According to rev-vdW-DF2, the band of the antisymmetric deformation of SiH3 bonded to Si (2 modes per cell) at the reacting site after the step SiH4(g) → SiH3* + H* (at an atom of a step's edge and the lower terrace's nearest (bare Si and bare C); with very narrow terraces) on otherwise H-covered 4H-SiC(000-1) with bilayer steps (computational cell 2.6 nm² in area) (remark: the product may have lower forms) has a harmonic wavenumber (intensity-weighted mean) of 912 cm-1. At the ωB97M-V//ωB97X-D3(BJ) level, the gas-phase dissociative electron attachment e⁻ + GeH3(NCO) → GeH2(NCO)⁻ + H (remark: not checked against measurements) shows a thermochemical threshold energy at 0 K of 1.07 eV.